Computed values

When Mg6Ga3Si2Ge (#5) (-2.4% biaxial strain in (001), no Poisson relaxation) is calculated with PET-OMAD-S (machine-learned potential), the lowest q = 0 optical phonon frequency ν_opt (minus sign if imaginary) is 73.39 cm-1.
When Cu2InGaS4 (I-4) (+1.5% uniaxial strain along [110], other dimensions held) is calculated with PBEsol, the lowest q = 0 optical phonon frequency ν_opt (minus sign if imaginary) is 75.97 cm-1.
We ran PBEsol on CuAl2Se3I (Cm) (at 4 GPa) and found that its lowest q = 0 optical phonon frequency ν_opt (minus sign if imaginary) is 35.50 cm-1.
We ran EAM (force field) on Zr6CuAg (#200) and found that its lowest q = 0 optical phonon frequency ν_opt (minus sign if imaginary) is 14.96 cm-1.
We ran SevenNet-l3i5 (machine-learned potential) on Ga7P2Bi2Sb3 (R3m) and found that its lowest q = 0 optical phonon frequency ν_opt (minus sign if imaginary) is 22.25 cm-1.
When ordered Ga0.25Al0.75As0.5P0.5 (#156) is calculated with HSE06, the lowest q = 0 optical phonon frequency ν_opt (minus sign if imaginary) is 58.49 cm-1.
We ran r²SCAN+rVV10 on SnTiS2Se2 (P3m1) (at 6 GPa) and found that its lowest q = 0 optical phonon frequency ν_opt (minus sign if imaginary) is 27.26 cm-1.
When Zr4CN (#65) is calculated with PBEsol, the lowest q = 0 optical phonon frequency ν_opt (minus sign if imaginary) is 60.14 cm-1.
We ran PET-OMat-S (machine-learned potential) on ordered Sn0.5Si0.5S2 (#82) and found that its lowest q = 0 optical phonon frequency ν_opt (minus sign if imaginary) is 83.63 cm-1, its lattice thermal conductivity (κ_xx + κ_yy + κ_zz)/3 at room temperature is 4.483 W/(m·K), its in-plane (⊥ c) lattice thermal conductivity at room temperature is 4.397 W/(m·K), its κ_L along the c axis at room temperature is 4.655 W/(m·K) and its isotopically pure lattice thermal conductivity κ_pure at room temperature, averaged over x, y and z is 4.553 W/(m·K).
We ran r2SCAN on Be2Si2N3Sb (C2) and found that its lowest q = 0 optical phonon frequency ν_opt (minus sign if imaginary) is 144.4 cm-1, its average electronic part of the relative permittivity is 6.175 and its mean long-wavelength refractive index is 2.485.
When ordered In1.5Al0.5Se3 (#146) (+0.75% equibiaxial strain in (0001)) is calculated with PBEsol, the lowest q = 0 optical phonon frequency ν_opt (minus sign if imaginary) is 51.21 cm-1.
We ran optPBE-vdW on hcp cadmium (-1.5% [11-20] uniaxial strain) and found that its lowest q = 0 optical phonon frequency ν_opt (minus sign if imaginary) is 16.78 cm-1.
We ran PBEsol on ordered Cd0.2Zn0.8Se (#160) (-0.75% equibiaxial strain in (0001)) and found that its lowest q = 0 optical phonon frequency ν_opt (minus sign if imaginary) is 30.01 cm-1.
We ran r2SCAN on CaMnSn (#129) (with the lattice vectors of CaRhSn) and found that its lowest q = 0 optical phonon frequency ν_opt (minus sign if imaginary) is 86.89 cm-1.
When Ba2Au2Sn (#71) (+1.5% equibiaxial strain in (100)) is calculated with HSE06, the lowest q = 0 optical phonon frequency ν_opt (minus sign if imaginary) is 52.07 cm-1.
We ran PET-OMat-S (machine-learned potential) on ScAuCu (#63) and found that its lowest q = 0 optical phonon frequency ν_opt (minus sign if imaginary) is 58.50 cm-1.
When CdIn2GeO6 (#146) is calculated with MACE-MPA-0 (machine-learned potential), the lowest q = 0 optical phonon frequency ν_opt (minus sign if imaginary) is 92.61 cm-1.
We ran r2SCAN on BaLaAgS3 (#63) (+1.5% [001] uniaxial strain) and found that its lowest q = 0 optical phonon frequency ν_opt (minus sign if imaginary) is 47.81 cm-1.
We ran HSE06 on MnAg2AuS4 (I-42m) (+1% biaxial strain in the (001) plane) and found that its lowest q = 0 optical phonon frequency ν_opt (minus sign if imaginary) is -28.56 cm-1.
When Cd3Se2Te (#156) (+3% equibiaxial strain in (0001)) is calculated with HSE06, the lowest q = 0 optical phonon frequency ν_opt (minus sign if imaginary) is 21.37 cm-1.
We ran PBEsol on NbRuNiAl (I-4m2) (at 6 GPa) and found that its lowest q = 0 optical phonon frequency ν_opt (minus sign if imaginary) is 166.2 cm-1.
We ran WC on KAlSbH (#160) and found that its lowest q = 0 optical phonon frequency ν_opt (minus sign if imaginary) is 85.24 cm-1.
We ran r2SCAN on CsGaSe2 (#15) and found that its lowest q = 0 optical phonon frequency ν_opt (minus sign if imaginary) is 26.29 cm-1, its average electronic part of the relative permittivity is 3.987 and its mean long-wavelength refractive index is 1.997.
We ran r2SCAN on Rb2FCl (#166) and found that its lowest q = 0 optical phonon frequency ν_opt (minus sign if imaginary) is 69.34 cm-1.